First-principles data

formula & case & theory & remark & result \\
\hline
InAs(110) surface without adsorbates & reaction MeOH → OMe* + H* (dissociative adsorption), 1.57 nm² surface cell & r2SCAN+rVV10 & - & difference in zero-point energy between the transition state and the adsorbed state -0.18 eV; zero-point vibrational contribution to the energy of the activated complex, relative to the separated reactants -0.13 eV; ZPE(adsorbed state before reaction) − ZPE(separated reactants) 0.05 eV; change in the product's energy relative to the separated reactants on including ZPE -0.09 eV \\
4H-SiC(000-1) slab whose top-layer C atoms are each capped with a single H & etch step (*Si)CH3 + *Si-H → *Si-*Si + CH4(g) (CH4 leaving, with a neighbour's H; once the site has reacted with 2 H2), 0.98 nm² surface cell & r2SCAN+rVV10 & on the hexagonally stacked one of this polytype's two terraces & ZPE correction to Ea -0.17 eV \\
bare Ni(111) & reaction TiCl4 → TiCl3* + Cl* (dissociative adsorption), 0.83 nm² cell & r2SCAN+rVV10 & - & difference in zero-point energy between the transition state and the adsorbed state -0.01 eV; zero-point vibrational contribution to the energy of the activated complex, relative to the separated reactants 0.00 eV; ZPE(adsorbed state before reaction) − ZPE(separated reactants) 0.01 eV; change in the product's energy relative to the separated reactants on including ZPE 0.00 eV \\
hydroxylated α-Al2O3(0001) surface bearing 15.3 bridging OH per nm² & reaction O-H* + O-Al(iBu)2* → (O)2Al(iBu)* + isobutane (later ligand exchange; following O-H* + Al(iBu)3 → O-Al(iBu)2* + isobutane; the grafted Al is bonded to one O and one OH of the surface), 1.37 nm² supercell & r2SCAN+rVV10 & - & ZPVE correction to the barrier -0.13 eV; zero-point correction to the reaction energy to the separated products 0.00 eV \\
(101) surface of α-cristobalite SiO2 with 4.9 Q³ silanols per nm² & reaction O-SiH2(NHtBu)* + MeOH → O-SiH2(OMe)* + tBuNH2 (co-reactant's ligand exchange; following O-H* + SiH2(NHtBu)2 → O-SiH2(NHtBu)* + tBuNH2; the grafted Si is bonded to one O of the surface), 1.63 nm² supercell & r2SCAN+rVV10 & the saddle covers only part of the step & ZPE(TS) − ZPE(adsorbed reactants) -0.01 eV; zero-point correction to ETS − E(separated reactants) 0.06 eV \\
InF3(01-12) surface & ligand transfer F* + SiCl4 → Cl* + SiFCl3, which hands Cl to a top In atom (originally bonded to 6 F; already with 2 Cl in place of as many F), 1.17 nm² surface cell & r2SCAN+rVV10 & the saddle covers only a later part of the step & ZPVE correction to the activation barrier from the adsorbed state -0.01 eV; zero-point contribution to the energy of the transition state above the separated reactants 0.02 eV \\
Ge(100)-(2×1):Br with one Br per dimer atom & etch step (*Ge)2(*GeBr)GeBr + H2O(g) → (*Ge)2GeBr(OH) + *GeHBr (H2O breaking the Ge-Ge dimer bond), 1.28 nm² surface cell & r2SCAN+rVV10 & - & change in zero-point energy from the adsorbed reactant to the transition state -0.14 eV; zero-point energy difference, transition state minus isolated reactants -0.07 eV; ΔE_ZPE of adsorption into the pre-reaction state 0.07 eV; zero-point term in the energy of reaction, referenced to the separated reactants -0.01 eV \\
H-terminated InN(000-1) & reaction GaCH3(g) + H* → GaH(CH3)* (insertion in a surface bond) at a surface N atom, H adatoms at 0.75 per surface atom, 1.30 nm² cell & r2SCAN+rVV10 & - & difference in zero-point energy between the transition state and the adsorbed state -0.17 eV; zero-point vibrational contribution to the energy of the activated complex, relative to the separated reactants -0.11 eV; ZPE(adsorbed state before reaction) − ZPE(separated reactants) 0.06 eV; change in the product's energy relative to the separated reactants on including ZPE -0.01 eV \\
Ru(10-10) whose terrace holds 1.1 Br atoms per nm² & etch step *Ru + *Br → RuBr(g) (the Ru is an adatom, and takes Br from the terrace), 0.92 nm² surface cell & r2SCAN+rVV10 & another form of the site takes a further ligand with no barrier; its electronic state is in doubt; r2SCAN+rVV10's magnetism here may be an artefact & zero-point vibrational energy correction to the activation barrier -0.01 eV \\
amorphous Ta2O5 surface with an OH density of 4.7 nm⁻² & reaction O-H* + O-AlMeCl* → (O)2AlCl* + CH4 (later ligand exchange; following O-H* + AlMe2Cl → O-AlMeCl* + CH4; the grafted Al is bonded to one O and two OH of the surface), 1.27 nm² surface cell & r2SCAN+rVV10 & one patch of a glass that a learned potential made & ZPVE correction to the activation barrier -0.09 eV; zero-point energy correction to the reaction energy to the separated products -0.03 eV \\
otherwise unpassivated GaAs(110) surface & reaction C2H5* + H* → C2H6(g) (recombinative desorption) at two bonded surface atoms (Ga-C2H5 and As-H), 1.35 nm² surface cell & r2SCAN+rVV10 & - & ZPVE correction to the activation barrier -0.07 eV; zero-point energy correction to the reaction energy to the separated products 0.06 eV \\
ZnF2(110) with an extra ZnF2 formula unit & ligand transfer F* + Hhfac → hfac* + HF, which hands hfac to the added Zn atom (originally bonded to 5 F), 1.65 nm² surface cell & r2SCAN+rVV10 & - & ZPVE correction to the activation barrier from the adsorbed state -0.06 eV; zero-point contribution to the energy of the transition state above the separated reactants -0.07 eV; ZPE correction to E_ads before reaction 0 eV; difference in zero-point vibrational energy between the separated products and the separated reactants -0.11 eV \\
β-Si3N4(0001) slab capped with 6.0 NH2/nm² and 6.0 NH/nm² & etch step (*N)2SiF2 + CHF3(g) → (*N)SiF3 + *N(CHF2) (CHF3 breaking the Si-N back bond; once the site has reacted with 1 HF; the site also has a dative bond to *NH2), 1.50 nm² surface cell & r2SCAN+rVV10 & - & change in zero-point energy from the adsorbed reactant to the transition state -0.05 eV; zero-point energy difference, transition state minus isolated reactants -0.03 eV; ΔE_ZPE of adsorption into the pre-reaction state 0.02 eV; zero-point term in the energy of reaction, referenced to the separated reactants 0.06 eV \\
hydroxylated bixbyite Y2O3(111) with 3.1 bridging OH/nm² & reaction O-H* + YCp3 → O-Y(C5H5)2* + CpH (first ligand exchange), 1.94 nm² surface cell & r2SCAN+rVV10 & - & difference in zero-point energy between the transition state and the adsorbed state -0.13 eV; zero-point vibrational contribution to the energy of the activated complex, relative to the separated reactants -0.13 eV; ZPE(adsorbed state before reaction) − ZPE(separated reactants) 0.00 eV; zero-point vibrational contribution to the energy of reaction, from isolated reactants to isolated products -0.05 eV \\
clean GaSb(110) surface & reaction AsH3(g) → AsH2* + H* (dissociative adsorption; AsH2 goes to the Ga atom and H to the Sb atom) at two bonded surface atoms (bare Ga and bare Sb), 1.58 nm² surface cell & r2SCAN+rVV10 & - & difference in zero-point energy between the transition state and the adsorbed state -0.10 eV; zero-point vibrational contribution to the energy of the activated complex, relative to the separated reactants -0.04 eV; ZPE(adsorbed state before reaction) − ZPE(separated reactants) 0.05 eV; change in the product's energy relative to the separated reactants on including ZPE 0.00 eV \\
H:Si0.5Ge0.5(100)-2×1 (two H per dimer, one on each atom) & reaction Si-H* + InMe3 → Si-InMe2* + CH4 (ligand exchange on a hydrogen-ended surface), 1.22 nm² surface cell & r2SCAN+rVV10 & one random arrangement of the alloy & difference in zero-point energy between the transition state and the adsorbed state -0.03 eV; zero-point vibrational contribution to the energy of the activated complex, relative to the separated reactants 0.01 eV; ZPE(adsorbed state before reaction) − ZPE(separated reactants) 0.04 eV; zero-point vibrational contribution to the energy of reaction, from isolated reactants to isolated products 0.09 eV \\
clean (111) surface of bixbyite In2O3 & ligand transfer O* + POCl3 → O-POCl2* + Cl*, which hands Cl to a top In atom (originally bonded to 5 O), 1.78 nm² surface cell & r2SCAN+rVV10 & - & zero-point vibrational energy correction to the reaction barrier from the path's starting geometry -0.01 eV; zero-point contribution to the energy of the transition state above the separated reactants 0.01 eV; ZPE correction to E_ads before reaction 0.03 eV \\
amorphous InGaZnO4 surface with an OH density of 6.9 nm⁻² & reaction O-H* + O-GaMe2* → (O)2GaMe* + CH4 (later ligand exchange; following O-H* + GaMe3 → O-GaMe2* + CH4; the grafted Ga is bonded to two O of the surface), 1.16 nm² surface cell & r2SCAN+rVV10 & one patch of a glass that a learned potential made; other bonds change too; the ligand first passes to the surface, so it's no direct exchange & ZPVE correction to the activation barrier -0.02 eV \\
(110)-oriented IrO2 with a clean surface & etch step CCl4(g) → CCl3 (on 1 Ir) + Cl (on 1 Ir), where the CCl3 is held only through its Cl, with no bond from its C to the surface (CCl4 breaking its C-Cl bond), 1.20 nm² surface cell & r2SCAN+rVV10 & - & ZPVE correction to the activation barrier from the adsorbed state -0.02 eV; zero-point contribution to the energy of the transition state above the separated reactants 0.01 eV; ZPE correction to E_ads before reaction 0.04 eV \\
Si(110) surface with its remaining dangling bonds terminated by H & reaction AsH2C(CH3)3(g) → AsHC(CH3)3* + H* (dissociative adsorption) at two top atoms that face each other across a trough (bare Si and bare Si), 1.25 nm² surface cell & r2SCAN+rVV10 & - & zero-point vibrational correction to Ea, from the start of the path -0.02 eV; zero-point vibrational contribution to the energy of the activated complex, relative to the separated reactants 0.01 eV; change in the product's energy relative to the separated reactants on including ZPE 0.02 eV \\
hydroxylated MgO(111), with 13.1 bridging OH per nm² & reaction O-H* + SiH3(NiPr2) → O-SiH3* + HNiPr2 (first ligand exchange), 0.91 nm² supercell & r2SCAN+rVV10 & - & ZPE(TS) − ZPE(adsorbed reactants) -0.05 eV; zero-point correction to ETS − E(separated reactants) -0.04 eV; change in zero-point energy upon adsorption, before any reaction 0.01 eV; vibrational zero-point energy of the separated products relative to the separated reactants 0.05 eV \\
clean (111) surface of Rh & reaction RuO4 → RuO3* + O* (dissociative adsorption), 0.99 nm² surface cell & r2SCAN+rVV10 & r2SCAN+rVV10's magnetism here may be an artefact & difference in zero-point energy between the transition state and the adsorbed state -0.03 eV; zero-point vibrational contribution to the energy of the activated complex, relative to the separated reactants -0.05 eV; ZPE(adsorbed state before reaction) − ZPE(separated reactants) -0.02 eV; change in the product's energy relative to the separated reactants on including ZPE -0.01 eV \\
GaN(10-10), with one F on each top Ga and one H on each top N & etch step *GaF + *NH + HF(g) → *GaF-F + *NH-H (HF splitting its H-F bond over GaF and NH), 0.99 nm² cell & r2SCAN+rVV10 & - & change in zero-point energy from the adsorbed reactant to the transition state -0.09 eV; zero-point energy difference, transition state minus isolated reactants -0.01 eV; ΔE_ZPE of adsorption into the pre-reaction state 0.08 eV; zero-point term in the energy of reaction, referenced to the separated reactants 0.12 eV \\
β-Ga2O3(010) (clean surface) & etch step SOCl2(g) → Cl (on 2 Ga) + SOCl (on 1 Ga and 1 O) (SOCl2 breaking its S-Cl bond), 1.37 nm² surface cell & r2SCAN+rVV10 & the surface is metastable, as it has a lower form & change in zero-point energy from the adsorbed reactant to the transition state -0.01 eV; zero-point energy difference, transition state minus isolated reactants 0.02 eV; ΔE_ZPE of adsorption into the pre-reaction state 0.03 eV; zero-point term in the energy of reaction, referenced to the separated reactants 0.05 eV \\